{"compound": "TiWS2Te2", "space_group": "P-6m2", "method": "HLE17", "largest local magnetic moment (spin contribution) [μ_B]": 0.208}
{"compound": "cesium erbium sulfide (CsErS2)", "space_group": "R-3m, No. 166", "method": "DFT-PBEsol", "largest local magnetic moment (spin contribution) [μ_B]": 2.782}
{"compound": "cesium osmium fluoride (CsOsF6)", "space_group": "R-3, No. 148", "method": "r2SCAN+D3(BJ)-ATM", "largest local magnetic moment (spin contribution) [μ_B]": 1.674}
{"compound": "La2FeAlO6", "space_group": "I4/m", "system": "-1.5% biaxial strain in the (001) plane", "method": "DFT-HSE06", "remark": "not the ground state", "largest local magnetic moment (spin contribution) [μ_B]": 4.135, "half-trace of the in-plane stress tensor (compression negative) [GPa]": -5.300}
{"compound": "barium copper gold fluoride (BaCuAuF6)", "space_group": "C2, No. 5", "method": "WC", "remark": "doubtful: the run may have ended in a false, metastable or unconverged electronic or spin state", "largest local magnetic moment (spin contribution) [μ_B]": 0.000}
{"compound": "NbVCl6", "space_group": "I4/mmm", "method": "DFT-PBEsol", "remark": "not the ground state; doubtful", "largest local magnetic moment (spin contribution) [μ_B]": 2.009}
{"compound": "Mg4MnSe2Te3", "space_group": "Imm2", "method": "TASK", "remark": "not the ground state", "largest local magnetic moment (spin contribution) [μ_B]": 4.562}
{"compound": "strontium molybdenum fluoride (SrMoF6)", "space_group": "P312, No. 149", "system": "+0.8% biaxial strain in the (11-20) plane", "method": "HLE17", "largest local magnetic moment (spin contribution) [μ_B]": 1.787}
{"compound": "yttrium molybdenum oxide (Y3MoO6)", "space_group": "R-3, No. 148", "method": "DFT-PBEsol", "largest local magnetic moment (spin contribution) [μ_B]": 1.625}
{"compound": "copper nickel oxide (CuNiO2)", "space_group": "C2/m, No. 12", "method": "DFT-HSE06", "remark": "doubtful", "largest local magnetic moment (spin contribution) [μ_B]": 1.662}
{"compound": "NiCN2", "space_group": "R-3m", "system": "-4.5% biaxial strain in the (0001) plane, other dimensions held", "method": "DFT-r2SCAN", "remark": "doubtful: two programs disagree under PBEsol", "largest local magnetic moment (spin contribution) [μ_B]": 1.451, "elastic strain energy [meV atom⁻¹]": 34.08, "half-trace of the in-plane stress tensor (compression negative) [GPa]": -13.61}
{"compound": "Cr-Mo-Co compound Cr2MoCo", "space_group": "Fm-3m, No. 225", "method": "DFT-PBEsol", "remark": "doubtful: a reported test of magnetic order or of stability may not show what is said of it", "largest local magnetic moment (spin contribution) [μ_B]": 1.147}
{"compound": "sodium gadolinium selenide (NaGdSe2)", "space_group": "R-3m, No. 166", "method": "DFT-HSE06", "largest local magnetic moment (spin contribution) [μ_B]": 7.035}
{"compound": "calcium ruthenium zinc oxide (Ca2RuZnO6)", "space_group": "I4/m, No. 87", "system": "on the lattice of Sr2RuZnO6", "method": "DFT-HSE06", "largest local magnetic moment (spin contribution) [μ_B]": 1.222}
{"compound": "NiCuGe3O8", "space_group": "Cm, No. 8", "method": "PBEsol+U", "largest local magnetic moment (spin contribution) [μ_B]": 1.815}
{"compound": "molybdenum mercury indium fluoride (MoHgInF6)", "space_group": "P312, No. 149", "system": "on the lattice of MoZnInF6", "method": "HISS", "largest local magnetic moment (spin contribution) [μ_B]": 2.002}
{"compound": "EuFCl", "space_group": "P4/nmm, No. 129", "method": "DFT-HSE06", "largest local magnetic moment (spin contribution) [μ_B]": 6.879}
{"compound": "2H-VSe2", "method": "SCAN", "largest local magnetic moment (spin contribution) [μ_B]": 1.135}
{"compound": "Cr2La2O3Se2", "space_group": "I4/mmm, No. 139", "system": "on the lattice of La2Cr2O3S2", "method": "DFT-HSE06", "largest local magnetic moment (spin contribution) [μ_B]": 3.267}
{"compound": "nickel niobium oxide (NiNb2O6)", "space_group": "C2/m, No. 12", "method": "LC-ωPBE", "largest local magnetic moment (spin contribution) [μ_B]": 1.760}
{"compound": "zirconium vanadium bromide (ZrVBr6)", "space_group": "P-31m, No. 162", "method": "optPBE-vdW", "largest local magnetic moment (spin contribution) [μ_B]": 2.396}
{"compound": "rubidium osmium fluoride (RbOsF6)", "space_group": "R-3m, No. 166", "method": "DFT-r2SCAN", "largest local magnetic moment (spin contribution) [μ_B]": 1.674}
{"compound": "TlMoOCl4", "space_group": "C2, No. 5", "system": "-0.75% biaxial strain in the (100) plane", "method": "r2SCAN+rVV10", "largest local magnetic moment (spin contribution) [μ_B]": 0.467, "elastic strain energy [meV atom⁻¹]": 0.423, "half-trace of the in-plane stress tensor (compression negative) [GPa]": -0.386}
{"compound": "Fe2RuIrSr2Si4", "space_group": "C222, No. 21", "method": "DFT-r2SCAN", "remark": "doubtful", "largest local magnetic moment (spin contribution) [μ_B]": 1.787}